Calculated properties

methyl-terminated amorphous SiO2 with residual OH (2.8 Si-CH3 and 1.4 OH per nm²), a model of SiOCH, (ethylcyclopentadienyl)(pyrrolyl)ruthenium adsorbed on a full inhibitor layer of bis(dimethylamino)dimethylsilane (bound by SiMe2(NMe2)2 + H* → SiC4H12N* + C2H7N; 0.7 per nm²), simulation cell cross-section 1.45 nm² / rev-vdW-DF2//r2SCAN+rVV10 (remark: not checked against measurements; one patch of a glass that a learned potential made; the slab may have a lower form) / molecular adsorption energy (negative if bound): -0.64 eV
regular Si-Si bond with added O near the interface of nitrided SiO2 on Si(001), depth in Si = 1.2 Å, relative to interface 1 / HISS (remark: one site in one model; not checked against measurements) / binding energy (positive if bound) relative to a free O atom (charge 0 before and after): 7.22 eV / binding energy (positive if bound) relative to a free O atom (Fermi level at the VBM of Si): 7.22 eV / binding energy (positive if bound) relative to a free O atom (Fermi level at mid-gap of Si): 7.22 eV / binding energy (positive if bound) relative to a free O atom (Fermi level at the CBM of Si): 7.22 eV
monoclinic hafnium oxide in P21/c, defect pair of interstitial oxygen and tin at the hafnium position, charge state 0, 3-fold coordinated O site, C1 symmetry / HSE06 at r2SCAN's lattice / bond length O-O (at the defect): 1.452 Å
β-Si3N4(0001) with 6.0 OH and 6.0 NH per nm², reaction Mo(MeCp)(CO)2(NO) → Mo(MeCp)(CO)(NO)* + CO (Mo(MeCp)(CO)2(NO) = dicarbonyl(methylcyclopentadienyl)(nitrosyl)molybdenum), 1.50 nm² cell / rev-vdW-DF2//r2SCAN+rVV10 (remark: not checked against measurements; the slab has a lower form) / reaction energy (from the separated reactants to the adsorbed products): 0.83 eV / reaction energy (from the separated reactants to the separated products): 0.89 eV / desorption energy of the gaseous product: 0.05 eV
the reaction Ir(CH2CHCH2)* → Ir(CH2CCH2)* + H* on Ir(211) / harmonic transition-state theory on optB88-vdW//rev-vdW-DF2 (remark: the same calculation in rev-vdW-DF2 missed its lab check on barriers) / log10 of the forward rate constant in s⁻¹ (200 °C): 5.9 / log10 of the forward rate constant in s⁻¹ (300 °C): 7.1 / log10 of the forward rate constant in s⁻¹ (400 °C): 8.0 / log10 of the backward rate constant in s⁻¹ (300 °C, per site at unit coverages): 5.2
amorphous InGaZnO_x (In/Ga/Zn molar ratio 5/1/6), O atom (bonded to 2 In and 2 Zn at 2.07 to 2.24 Å), melt-quench model no. 4, without defects / r2SCAN with semicore states (remark: such values missed their lab check; a learned potential made the glass) / quadrupole coupling C_Q of ¹⁷O: -3.81 MHz
amorphous InGaZnO4 with 6.9 OH per nm², reaction O-H* + BCl3 → O-BCl2* + HCl (first ligand exchange), 1.16 nm² cell / r2SCAN+rVV10 (remark: one patch of a glass that a learned potential made; other bonds change too) / highest occupied level of the slab (after the step, with any gaseous product gone, relative to vacuum): -5.99 eV / lowest unoccupied level of the slab (after the step, with any gaseous product gone, relative to vacuum): -4.12 eV / change in the cell's outward dipole (after the step, with any gaseous product gone, from the surface before the step): -0.08 e Å
gas-phase reaction [BaEt2]2 → 2 BaEt2 / a collision-limit estimate on ωB97M(2)//PBE0-D3(BJ) (remark: not checked against measurements) / log10 of an upper bound on the high-pressure rate constant in s⁻¹ (200 °C): -3.9 / log10 of an upper bound on the high-pressure rate constant in s⁻¹ (300 °C): 0.2 / log10 of an upper bound on the high-pressure rate constant in s⁻¹ (400 °C): 3.0
surface reaction O3_ads → O2_ads + O_ads on single-crystal Cu(111) / optB88-vdW//rev-vdW-DF2 (remark: the same calculation in rev-vdW-DF2 missed its lab check; it probably has a faster way to split) / activation barrier from the adsorbed reactant: 0.03 eV / energy of the transition state relative to the gas-phase reactant: -2.52 eV
a 5-layer stack of MoS2 in AbA BcB AbA CaC AbA stacking, sites lettered from the bottom, anions in capitals / rev-vdW-DF2 (remark: not checked against measurements) / valence band maximum relative to the vacuum above: -5.512 eV / conduction band minimum relative to the vacuum above: -4.582 eV
gas-phase ligand-exchange reaction Co(CH2CHCH2)(CO)3 + SiH2Cl2 → CoH(CO)3 + SiHCl2CH2CHCH2 / ωB97X-D3(BJ) / Co-C distance (reacting bond in the first reactant): 1.99 Å / Co-C Mayer bond order (reacting bond in the first reactant): 1.93 / Hirshfeld charge on the Co in the first reactant: -0.02 e / Si-H distance (reacting bond in the second reactant): 1.47 Å / Si-H Mayer bond order (reacting bond in the second reactant): 0.94 / Hirshfeld charge on the Si in the second reactant: 0.35 e
bare RuAl(110) surface, C atom (bonded to 3 H and C; C-C 1.52 Å) of intact adsorbed GaEt3, adsorption density 1.00 nm⁻² / r2SCAN ΔSCF on r2SCAN+rVV10 geometries (remark: not checked against measurements; partly dissociated, with a bond stretched by over 18%; at best metastable, as a reacted form is lower) / core-level C 1s binding-energy shift (relative to C bonded to 3 H and C in gaseous GaEt3, after adding the adsorbate-free surface's work function): -1.17 eV / initial-state part of the C 1s shift (relative to C bonded to 3 H and C in gaseous GaEt3, after adding the adsorbate-free surface's work function): 1.51 eV / final-state (screening) part of the C 1s shift (relative to C bonded to 3 H and C in gaseous GaEt3, after adding the adsorbate-free surface's work function): -2.68 eV
Ru interstitial in hydrogenated amorphous silicon carbonitride (a-SiCN:H, 21 at.% H), average of the lowest-energy sites of the cells / PBEsol on r2SCAN geometries (remark: not checked against measurements; the glass is a bond-switching model; the guest binds to a flaw of the glass in some cells; this method may prefer other sites; inside a band) / transition level above valence band (+1/0): -0.04 eV
amorphous InGaZnO_x (In/Ga/Zn molar ratio 4/2/3), O atom (neighbours Zn at 1.87 Å (which has 4 O), Zn at 1.99 Å (4 O), In at 2.03 Å (4 O)), quenched structure 3, no defects, broadening of 1 eV, energy axis shifted so the ZnO peak matches experiment / r2SCAN with half a core hole (remark: such values missed their lab check; a learned potential made the glass) / onset of the O K-edge absorption (where the cross-section reaches 0.25 Mb): 530.94 eV / centroid of the O K-edge absorption (over 528 to 548 eV): 538.73 eV / peak energy of the O K-edge absorption (1st of 3 peaks): 534.8 eV / peak energy of the O K-edge absorption (2nd of 3 peaks): 538.1 eV / peak energy of the O K-edge absorption (3rd of 3 peaks): 545.5 eV
AlSb (aluminum antimonide) in F-43m, tellurium at the antimony position, Δμ_i = 0 for all elements, relative to the elemental phases / rev-vdW-DF2 with HSE06 band edges (remark: not checked against measurements) / formation energy with Fermi level in mid gap: 0.00 eV / most stable charge with Fermi level in mid gap: 1 e
CH(CH2CH3)CH2CH2CH2CH2 ring adsorbed on Mo(110) / detailed balance with unit sticking on optB88-vdW//rev-vdW-DF2 (remark: the same calculation in rev-vdW-DF2 missed its lab check on binding energies) / log10 of the desorption rate constant in s⁻¹ (200 °C): 7.4 / log10 of the desorption rate constant in s⁻¹ (300 °C): 9.0 / log10 of the desorption rate constant in s⁻¹ (400 °C): 10.1